Calculated properties

Sr2Cd3ZnGa4 (space group P-4m2) | PET-OMat-S (machine-learned potential) | minimum optical phonon frequency ω_min at the Γ point (imaginary modes negative) 17.96 cm⁻¹
alpha-quartz SiO2 | DFT-PBEsol | minimum optical phonon frequency ω_min at the Γ point (imaginary modes negative) 119.4 cm⁻¹ | average ε_∞ 2.496 | mean long-wavelength refractive index 1.580 | birefringence Δn (n_e − n_o) 0.010; vs measured: electronic permittivity = 2.4 (α-quartz), refractive index = 1.5442 (quartz, at 589 nm, 293 K), size of the birefringence = 0.009 (quartz (amethyst), single crystal)
tetragonal Cs2UO4 (space group I4/mmm), +2.25% biaxial strain in (001), no Poisson relaxation | r2SCAN+D3(BJ) | minimum optical phonon frequency ω_min at the Γ point (imaginary modes negative) 64.85 cm⁻¹ | average ε_∞ 3.756 | mean long-wavelength refractive index 1.938 | birefringence Δn (n_e − n_o) -0.227
triclinic C14N2H6SeS (space group P1), at 6 gigapascals | r2SCAN+D3(BJ) | minimum optical phonon frequency ω_min at the Γ point (imaginary modes negative) 65.98 cm⁻¹